LiNbO3-type ZnTiO3 (space group R3c, No. 161), at 600 K; r2SCAN; frequency ω at which the normalized cumulative κ_L reaches 50%: 71 cm⁻¹; frequency ω at which the normalized cumulative κ_L reaches 90%: 307 cm⁻¹
ferroelectric LiTaO3, at 600 K; r2SCAN; frequency ω at which the normalized cumulative κ_L reaches 50%: 81 cm⁻¹; frequency ω at which the normalized cumulative κ_L reaches 90%: 238 cm⁻¹
GaAl2VO6 (space group R3), at 600 K; r²SCAN+U; frequency ω at which the normalized cumulative κ_L reaches 50%: 101 cm⁻¹; frequency ω at which the normalized cumulative κ_L reaches 90%: 332 cm⁻¹
pucherite (BiVO4), at 300 K; r2SCAN; frequency ω at which the normalized cumulative κ_L reaches 50%: 99 cm⁻¹; frequency ω at which the normalized cumulative κ_L reaches 90%: 430 cm⁻¹
Bi2Te3 (space group P-3m1, No. 164), at 300 K; r²SCAN+rVV10; frequency ω at which the normalized cumulative κ_L reaches 50%: 25 cm⁻¹; frequency ω at which the normalized cumulative κ_L reaches 90%: 86 cm⁻¹
Zn3BeO4 (space group I-42m, No. 121), at 300 K; r2SCAN; frequency ω at which the normalized cumulative κ_L reaches 50%: 70 cm⁻¹; frequency ω at which the normalized cumulative κ_L reaches 90%: 148 cm⁻¹
K2ZnSi2O6 (space group C2221, No. 20), at 600 K; r2SCAN; frequency ω at which the normalized cumulative κ_L reaches 50%: 68 cm⁻¹; frequency ω at which the normalized cumulative κ_L reaches 90%: 561 cm⁻¹
Cu3Al (space group Pmmn, No. 59), at 600 K; r2SCAN; frequency ω at which the normalized cumulative κ_L reaches 50%: 84 cm⁻¹; frequency ω at which the normalized cumulative κ_L reaches 90%: 142 cm⁻¹
Ca3Ga4O9 (space group Cmm2), at 600 K; r2SCAN; frequency ω at which the normalized cumulative κ_L reaches 50%: 53 cm⁻¹; frequency ω at which the normalized cumulative κ_L reaches 90%: 207 cm⁻¹
Hf2Pd2GaSb (space group I-42d, No. 122), at 300 K; r2SCAN; frequency ω at which the normalized cumulative κ_L reaches 50%: 46 cm⁻¹; frequency ω at which the normalized cumulative κ_L reaches 90%: 112 cm⁻¹
HfTaMoO6 (space group P-31c, No. 163), at 300 K; r²SCAN+U; frequency ω at which the normalized cumulative κ_L reaches 50%: 54 cm⁻¹; frequency ω at which the normalized cumulative κ_L reaches 90%: 196 cm⁻¹
rhombohedral LaOF (space group R-3m, No. 166), at 600 K; r2SCAN; frequency ω at which the normalized cumulative κ_L reaches 50%: 69 cm⁻¹; frequency ω at which the normalized cumulative κ_L reaches 90%: 188 cm⁻¹
SrEr2S4 (space group Pnma), at 600 K; r2SCAN; frequency ω at which the normalized cumulative κ_L reaches 50%: 40 cm⁻¹; frequency ω at which the normalized cumulative κ_L reaches 90%: 105 cm⁻¹
RbBS3 (space group P21/c), at 600 K; r2SCAN; frequency ω at which the normalized cumulative κ_L reaches 50%: 63 cm⁻¹; frequency ω at which the normalized cumulative κ_L reaches 90%: 259 cm⁻¹
Zn2SeS (space group R3m), at 300 K; r2SCAN; frequency ω at which the normalized cumulative κ_L reaches 50%: 43 cm⁻¹; frequency ω at which the normalized cumulative κ_L reaches 90%: 90 cm⁻¹
Sr2Ag2SbP (space group P-6m2, No. 187), at 600 K; r²SCAN+rVV10; frequency ω at which the normalized cumulative κ_L reaches 50%: 37 cm⁻¹; frequency ω at which the normalized cumulative κ_L reaches 90%: 118 cm⁻¹